DFT results

Ga7NP3As3 [R3m] by WC (remark: doubtful: it includes the strain energy of another functional's geometry) → formation energy -0.27 eV per atom
scandium tantalum oxide ScTaO4 [No. 65] by r²SCAN → formation energy -3.43 eV per atom
CsPdO6Br [No. 149] by DFT-LDA → formation energy -0.63 eV per atom
AgCr2BiBr8 [I422] by r2SCAN+rVV10 (remark: not the ground state) → formation energy -0.94 eV per atom
Zn4S3Te [No. 156] by DFT-LDA (remark: doubtful: it includes the strain energy of another functional's geometry) → formation energy -0.71 eV per atom
SiTe2 [No. 122] by SCAN+rVV10 → formation energy -0.03 eV per atom
strontium gold silicide SrAu2Si2 [No. 139] by r2SCAN+SOC → formation energy -0.54 eV per atom
intermetallic HfZr4Ag [No. 123] by LAK (remark: doubtful: it includes the strain energy of another functional's geometry) → formation energy 0.07 eV per atom
antiperovskite K3AuO by SevenNet-0 (machine-learned potential) → formation energy -0.80 eV per atom
lead magnesium mercury telluride PbMg2HgTe4 [No. 10] by GGA-PBEsol → formation energy -0.48 eV per atom
cadmium mercury sulfide CdHgS2 [No. 156] by rev-vdW-DF2 → formation energy -0.48 eV per atom
scandium aluminum oxide ScAlO3 [No. 148] by DFT-LDA → formation energy -3.65 eV per atom
cesium potassium aluminum hydride Cs2KAlH6 [No. 225] by MS2 (remark: doubtful: it includes the strain energy of another functional's geometry) → formation energy -0.37 eV per atom
cadmium mercury zinc selenide Cd2Hg2ZnSe5 [No. 8] by GGA-PBEsol → formation energy -0.43 eV per atom
CuAgAl2Se2Te2 [P1] by PET-OMat-S (machine-learned potential) → formation energy -0.47 eV per atom
calcium cobalt ruthenium germanide CaCoRuGe2 [No. 119] by PET-OMat-S (machine-learned potential) → formation energy -0.47 eV per atom
Ca2IrZn6 [P-3m1] by SOGGA → formation energy -0.25 eV per atom
Ba2LaTaS6 [R-3] by GGA-PBEsol → formation energy -1.76 eV per atom
lithium copper sulfide LiCuS [No. 194] by DFT-LDA → formation energy -0.80 eV per atom
L12 PdCu3 by LAK → formation energy -0.10 eV per atom
ScSO [Cmce] by DFT-LDA (remark: doubtful: it includes the strain energy of another functional's geometry) → formation energy -2.76 eV per atom
gold tin bismuth antimonide Au6Sn2BiSb3 [No. 38] by r²SCAN → formation energy -0.03 eV per atom
cesium magnesium gold selenide CsMgAuSe2 [No. 13] by r²SCAN → formation energy -1.15 eV per atom
Ti3Ta2NbW3Al3 [No. 35] by PET-OMAD-S (machine-learned potential) → formation energy -0.23 eV per atom